First-principles data

formula  case  method  remark  result
surface reaction CH2CHCHCH2O(ads) + O(ads) → CH2CHCHCHO(ads) + OH(ads) on Ru(0001)  -  harmonic transition-state theory on r2SCAN+rVV10//rev-vdW-DF2  the same calculation in rev-vdW-DF2 missed its lab check on barriers  base-10 logarithm of the per-site forward rate constant in s⁻¹ at 200 °C and unit coverages -3.6; base-10 logarithm of the per-site forward rate constant in s⁻¹ at 300 °C and unit coverages -0.7; base-10 logarithm of the per-site forward rate constant in s⁻¹ at 400 °C and unit coverages 1.4; log₁₀(k_−1/s⁻¹), reverse step, per site with θ = 1 for each reacting adsorbate, T = 300 °C 0.1
FeB-type YPt  r2SCAN structure, axes b < c < a  hybrid DFT (HSE06)  -  specific Sharvin conductance, (001) plane 0.363 ×10¹⁵ S/m²; specific Sharvin conductance, (100) plane 0.494 ×10¹⁵ S/m²; specific Sharvin conductance, (010) plane 0.523 ×10¹⁵ S/m²; specific Sharvin conductance, (110) plane 0.518 ×10¹⁵ S/m²; specific Sharvin conductance, (101) plane 0.416 ×10¹⁵ S/m²; specific Sharvin conductance, (011) plane 0.452 ×10¹⁵ S/m²